Q: What does PBE give for HfTiB2 (Pmn21)?
A: The DOS within ~0.2 eV of E$_F$ is 0.504 states/eV per atom.